First-principles data

| compound | space group | theory | remark | result |
|---|---|---|---|---|
| tetragonal YMnSi | P4/nmm | GGA-PBEsol | - | density 5.37 g/cm³; energy above competing phases 40 meV/atom; states at Fermi level 0.84 per eV per atom |
| monoclinic DyClF₂ | P2₁/m | optB86b-vdW | 4f levels left out | theoretical band gap 5.40 eV |
| orthorhombic LaCu₄Al₂ | Pnma | DFT-LDA | - | density 7.08 g/cm³; energy above competing phases 14 meV/atom; states at Fermi level 0.35 per eV per atom |
| orthorhombic Zr₄Ni₃Rh (001) | Pmm2 | RPBE | - | adsorption energy of H by RPBE -0.66 eV; adsorption energy of CO by RPBE -1.64 eV; adsorption energy of H less that of CO by RPBE 0.98 eV |
| orthorhombic Nb₂WMo₂ | Cmcm | r2SCAN meta-GGA | - | shear modulus 95 GPa; Young's modulus 252 GPa |
| rhombohedral Ca₄IrO₆ | R3̄c | r2SCAN meta-GGA | without spin-orbit coupling | theoretical band gap 0.00 eV |
| tetragonal lithium aluminum oxide (112) | I4̄2d | r2SCAN meta-GGA | - | surface energy 1.87 J/m² |
| monoclinic Ti₅Te (201) | C2/m | r2SCAN meta-GGA | - | work function 3.31 eV |
| monoclinic HfTi₅C₆ | C2/m | r2SCAN meta-GGA | - | theoretical band gap 0.00 eV |
| cubic Fe₃Pt | Fm3̄m | r2SCAN meta-GGA | - | formation energy -0.18 eV per atom |
| CsBaVSe4 | P21/m | r²SCAN+rVV10 | - | volume 32.6 Å³ per atom |
| monoclinic La₃Nb₈O₂₄ | C2/m | a learned potential, on slabs that it relaxed and DFT didn't | - | mean surface energy of the equilibrium shape, from slabs that a learned potential relaxed and DFT didn't 1.18 J/m²; share of the equilibrium shape on its main form of face, from slabs that a learned potential relaxed and DFT didn't 25 %; flatness of the equilibrium shape, from slabs that a learned potential relaxed and DFT didn't 1.01; elongation of the equilibrium shape, from slabs that a learned potential relaxed and DFT didn't 1.04; sphericity of the equilibrium shape, from slabs that a learned potential relaxed and DFT didn't 0.93 |
| rhombohedral sodium gallate | R3̄m | r2SCAN meta-GGA | - | magnetic moment 0.00 μB per atom |
| monoclinic Sc₅S₂ | C2/c | r²SCAN+rVV10 | - | shear modulus 23 GPa; Young's modulus 62 GPa |
| cubic ordered Mg₀.₅Cd₀.₅Ag | Fm3̄m | r2SCAN meta-GGA | - | mean energy of a set of vacancies 0.54 eV |
| scheelite gadolinium niobate (001) | - | band alignment (HSE06, as a correction to r²SCAN) | - | barrier for electrons from cubic SiC by HSE06 1.49 eV; barrier for holes from cubic SiC by HSE06 1.82 eV; limiting barrier from cubic SiC by HSE06 at the most stable face 1.49 eV |
| monoclinic NaTmW₂O₈ | P2/c | an optimally tuned hybrid (PBE-based) | 4f levels left out | theoretical excess of the least direct gap over the band gap, by the optimally tuned hybrid 0.19 eV; tuned share of exact exchange at short range 24.7 %; spread of the Wannier function that it's tuned on 1.08 Å² |
| Sc3MgAu4 | R-3m | r2SCAN meta-GGA | - | magnetic moment 0.00 μB per atom |
| monoclinic Ca₂YNbO₆ | P2₁/c | r2SCAN meta-GGA | - | formation energy -3.39 eV per atom |
| monoclinic Y₅GaSe₅ | C2/m | r2SCAN meta-GGA | - | magnetic moment 0.00 μB per atom |
| orthorhombic Sr₂Sn (001) | Pnma | r²SCAN+rVV10 | about 0.3 eV more on a face of like energy | semilocal electron affinity 2.11 eV; semilocal ionisation energy 2.56 eV |
| Ga7AlBi8 | F-43m | r²SCAN+rVV10 | - | bulk modulus 45 GPa |
| LiSn4Te5 | I4/mmm | r²SCAN+rVV10 | - | elongation of the equilibrium shape 1.08; flatness of the equilibrium shape 1; share of the equilibrium shape on its main form of face 36 %; mean surface energy of the equilibrium shape 0.35 J/m²; formation energy of a 5 nm particle -0.298 eV per atom; sphericity of the equilibrium shape 0.93 |
| 1T-titanium diselenide | - | r²SCAN+rVV10 | - | barrier to sliding 3.14 meV/Å²; barrier to sliding, at the harder gap if there are two 3.14 meV/Å² |